crystal & symmetry & system & method & remark & electron affinity [eV] \\
\hline
PtZrSe4 & C2/m & 2D form, 2 monolayers & rev-vdW-DF2 & - & 4.87 \\
CdPb3SeTe3(010) & Cm & 6.6 Å thick & r2SCAN & - & 4.10 \\
MgBaO2(001) & Pnma & 18.0 Å thick & r2SCAN & - & 1.56 \\
CdPb4Te5 & - & thin film exposing the (100) face, slab thickness ca. 8 Å, Miller indices {322} in the underlying cubic lattice, Se substitution at the outermost Te positions & PBEsol & - & 4.11 \\
HgAg2GeSe4(100) & I-42m & 5.9 Å thick & optPBE-vdW & - & 4.71 \\
Ga5InTe4S2 & Cm & 2D form, 1-layer & rVV10 & doubtful & 4.24 \\
Co2CuSrF8(010) & Cmmm & 3.6 Å thick & HISS & - & 5.05 \\
CoO8Cl2 & - & 2D form & r²SCAN+rVV10 & - & 5.81 \\
Pb2SeTe(010) & C2/m & 4.4 Å thick & HSE06 & - & 3.22 \\
InBi2S4Cl(010) & C2/m & 7.8 Å thick & LDA & - & 4.14 \\
lithium hafnium chloride & - & 2D form & PBEsol & - & 3.80 \\
SnZrSe4 & Cmc21 & 2D form, 3 monolayers & r²SCAN+D3(BJ) & - & 4.21 \\